Computed values

Iodine substituting for sulfur (I$_{\mathrm{S}}$) (next to 4 Zn) in MgZn$_{5}$S$_{3}$Te$_{3}$ (space group P3m1) (1-in-9 replacement) was studied in PET-OMAD-S+D3(BJ) (machine-learned potential), where its substitution energy equals 0.7 eV. Within PET-OMat-S (machine-learned potential), Ir$_{2}$Co$_{2}$NiAl$_{5}$(110) surface (space group P2/m) (thickness t = 10.6 Å) is found to have a γ$_{surf}$ of 2.4 J/m². Ge$_{2}$STe(010) surface (space group P2$_{1}$/m) (thickness t = 8.0 Å) was studied in LDA, where its ionization potential equals 5.0 eV. YCoSn (space group Pnma) was studied in HSE06 (remark: doubtful), where its theoretical E$_{gap}$ equals 0.4 eV. CuAsO$_{2}$ (space group P-1) was studied in sX-LDA, where its theoretical E$_{gap}$ equals 2.6 eV. Within PBEsol, AgIn$_{12}$Bi$_{6}$ (space group R-3) is found to have a volume per atom of 28 Å³ per atom. Within HSE06, MgZn$_{3}$SSe$_{3}$(11-20) surface (space group P3m1) (thickness t = 7.9 Å) is found to have a theoretical E$_{gap}$ of 3.4 eV. A neutral silicon vacancy (V$_{\mathrm{Si}}$) (site 6 of 12) in GeSi$_{12}$C$_{3}$ (space group P1) (calculated in a cell of 32 atoms) was studied in PBEsol (remark: doubtful: it relaxed to a cell whose proportions differ from the given one's by over 8%), where its D(E) averaged from about 0.4 eV below to about 0.4 eV above E$_{F}$ equals 0.154 states/eV per atom. A sheet of VPt$_{4}$S$_{3}$Se$_{7}$ (space group Cm) (1L) was studied in rVV10, where its net magnetic moment μ equals 0.1 μB/atom. Within vdW-DF-cx, BaLa$_{3}$ (space group P4/mmm) (remark: doubtful: it includes the strain energy of another functional's geometry) is found to have a formation energy of 0.1 eV per atom. The (100) surface of WCrB (space group Pnma) (8.8 Å film) was studied in HSE06 (remark: doubtful: it includes the strain energy of another functional's geometry), where its γ$_{surf}$ equals 3.7 J/m². A neutral O vacancy (site 2 of 2) in NaBaTa2O6 (space group Cmmm) (30-atom cell) was studied in r2SCAN, where its average displacement of first-nearest-neighbor atoms away from the defect site equals -0.012 angstrom and its maximum host-atom displacement Δr$_{max}$ equals 0.132 angstrom. Silicon substituting for germanium (Si$_{\mathrm{Ge}}$) in BaMg$_{2}$Zn$_{2}$Ge$_{2}$ (space group R-3m) (1-in-8 replacement) was studied in SOGGA (remark: doubtful), where its D(E) averaged from about 0.4 eV below to about 0.4 eV above E$_{F}$ equals 0.254 states/eV per atom. Within r2SCAN, a neutral native lanthanum interstitial (La$_{\mathrm{i}}$) in La$_{2}$ScRh$_{4}$P$_{3}$ (space group P-4m2) (30-atom supercell, referenced to the pure elements) is found to have a formation enthalpy of 4.7 eV. Sc$_{4}$CoNi$_{3}$(110) surface (space group P4/mmm) (thickness t = 8.8 Å) was studied in HSE06, where its D(E) averaged from about 0.2 eV below to about 0.2 eV above E$_{F}$ equals 0.387 states/eV per atom, its spin polarization ratio near the Fermi energy equals 26.03 % and its largest on-site spin moment equals 1.608 μB. YIn$_{6}$ (space group P4/nbm) was studied in PBEsol, where its D(E) averaged from about 0.4 eV below to about 0.4 eV above E$_{F}$ equals 0.276 states/eV per atom, its G$_{H}$ equals 20.52 GPa, its VRH-averaged elastic modulus E equals 54.69 GPa, its c$_{11}$ equals 73.51 GPa, its c$_{12}$ equals 44.69 GPa and its c$_{13}$ equals 35.14 GPa. Mn$_{3}$B$_{2}$O$_{6}$ (space group Pnnm) was studied in B3LYP (remark: not the ground state), where its theoretical largest gap near E$_{F}$ equals 3.833 eV, its theoretical electronic gap between occupied and empty levels equals 3.833 eV and its largest on-site spin moment equals 4.431 μB. Within HSEsol, Au$_{3}$InGaSn (space group P2$_{1}$/m) is found to have a D(E) averaged from about 0.4 eV below to about 0.4 eV above E$_{F}$ of 0.293 states/eV per atom. Within HSE06, magnesium substituting for indium (Mg$_{\mathrm{In}}$) in RuIn$_{2}$ (space group P4/mmm) (1-in-16 replacement) is found to have a substitution energy of 0.0 eV. Within PBEsol, a neutral silicon vacancy (V$_{\mathrm{Si}}$) in U$_{4}$Re$_{7}$Si$_{6}$ (space group Im-3m) (34-atom supercell, referenced to the pure elements) is found to have a formation enthalpy of 4.0 eV. Within r2SCAN, TiNi$_{2}$Al(110) surface (space group Fm-3m) (thickness t = 4.1 Å) is found to have a D(E) averaged from about 0.2 eV below to about 0.2 eV above E$_{F}$ of 1.015 states/eV per atom. VCrFe(100) surface (space group P4/nmm) (thickness t = 5.7 Å) was studied in PBEsol (remark: doubtful), where its D(E) averaged from about 0.2 eV below to about 0.2 eV above E$_{F}$ equals 1.256 states/eV per atom, its spin polarization ratio near the Fermi energy equals -16.96 % and its largest on-site spin moment equals 2.353 μB. A neutral zinc vacancy (V$_{\mathrm{Zn}}$) in Zn$_{2}$SnSe$_{4}$ (space group P-42m) (28-atom supercell, referenced to the pure elements) was studied in HSE06 (remark: doubtful: it includes the strain energy of another functional's geometry), where its formation enthalpy equals 3.3 eV. NpOs$_{2}$Si$_{2}$(100) surface (space group I4/mmm) (thickness t = 6.2 Å) was studied in PET-OMat-S (machine-learned potential), where its γ$_{surf}$ equals 2.3 J/m². The (110) surface of Co3Pt4Cu (space group P4/mmm) (3.8 Å film) was studied in MACE-MPA-0 (machine-learned potential), where its γ$_{surf}$ equals 2.0 J/m². PbPdO2 (space group Imma) was studied in r2SCAN+rVV10, where its D(E) averaged from about 0.4 eV below to about 0.4 eV above E$_{F}$ equals 0.070 states/eV per atom. FrSeO$_{2}$F (space group P2$_{1}$/m) was studied in r2SCAN+D3(BJ)-ATM, where its orientationally averaged effective hole mass (harmonic average) equals 3.354 m_0. A neutral lithium interstitial (Li$_{\mathrm{i}}$) in galena (PbS) (Pb-rich environment, 32 atoms per supercell) was studied in WC (remark: doubtful: it includes the strain energy of another functional's geometry), where its formation enthalpy equals -0.4 eV. Si substituting for Sb in Cs4Au2AsSb (space group Amm2) (1 in 4) was studied in PBEsol, where its total spin magnetic moment of the cell equals 1 μB and its largest on-site spin moment equals 0.187 μB. Within r2SCAN, YRhPdIn (space group F-43m) is found to have a volume per atom of 19 Å³ per atom. Within PBEsol, MnAl$_{5}$ (space group P-62m) is found to have a frequency of the lowest Γ-point optical mode (negative values denote imaginary frequencies) of 169.9 cm⁻¹. Within r2SCAN, ZnCrAlS$_{4}$ (space group Imma) is found to have an a of 7.068 angstrom, a b of 7.080 angstrom and a lattice parameter c of 10.01 angstrom.